Simulation summary

formula; symmetry; system; functional; remark; result; observed
Y6InGaN8; C2/m; +1.6% uniaxial strain along [010]; LDA; -; electron effective mass 0.31 electron masses; -
trigonal ordered InP0.5As0.5; P3m1, #156; -; GFN1-xTB (tight binding); -; "elastic constant C44 15.04 GPa; Poisson's ratio (Hill average) 0.353; Vickers hardness (empirical estimate) 2.972 GPa; longitudinal speed of sound in a polycrystal 4.118 km/s; transverse speed of sound in a polycrystal 1.962 km/s; elastic Debye temperature 218.4 K"; -
GeSnHf2O6; P4/mmm; at 2 GPa; LDA (VWN); -; computed band gap 1.60 eV; -
PbSiGe2; P-4m2; -; PBE; without LO-TO splitting; highest zone-center phonon 339 cm⁻¹; -
tetragonal ordered SnTe0.5S0.5; P4/mmm, #123; -; SCAN; without LO-TO splitting; highest zone-center phonon 96 cm⁻¹; -
monoclinic FeNi; C2/m, #12; -; PBE; -; "density of states within about 0.2 eV of the Fermi level 0.862 states/eV per atom; mean Fermi velocity 3.062 10⁵ m/s; spin polarisation near the Fermi level -61.63 %; largest spin moment on one atom 2.638 μB"; Fe0.5Ni0.5 (alloy, Fm-3m): ordered moment = 2.6 μB (for Fe, neutron diffraction and magnetometry)
Ge5SiN8; R-3m; +3% biaxial strain in the (0001) plane, other dimensions held; PBEsol; -; "energy relative to the unstrained cell 31.82 meV/atom; mean in-plane stress, positive in tension 16.65 GPa"; -
trigonal ordered SnS0.25Se1.25Te0.5; P3m1, #156; under biaxial strain of +2% in the (0001) plane; PBE+D3; doubtful; energy relative to the unstrained cell 5.480 meV/atom; -
GaZn; P-6m2; on the lattice of CdZn; r²SCAN+D3(BJ); doubtful; mean Fermi velocity 15.33 10⁵ m/s; -
orthorhombic NiB; Pnma, #62; -; LDA (VWN); -; density of states within about 0.2 eV of the Fermi level 0.396 states/eV per atom; -
Ga4PN3; P-43m; at 15 GPa; GFN1-xTB (tight binding); without LO-TO splitting; highest zone-center phonon 489 cm⁻¹; -
orthorhombic BiCuTeSe; Pmc2_1, #26; -; PBE; doubtful; density of states within about 0.2 eV of the Fermi level 0.092 states/eV per atom; -
trigonal SnNbSSe3; P3m1, #156; -; rev-vdW-DF2; -; density of states within about 0.2 eV of the Fermi level 0.560 states/eV per atom; -
tetragonal VZrN2; P4/mmm, #123; -; r2SCAN; doubtful; volume 10.9 Å³ per atom; -
monoclinic MoCrTi4N6; C2/m, #12; uniaxial strain ε = +2.4% along [100]; PBEsol; -; magnetic moment 0.19 μB per atom; -
trigonal ReMoS4; P-3m1, #164; -; rev-vdW-DF2; -; volume 17.6 Å³ per atom; -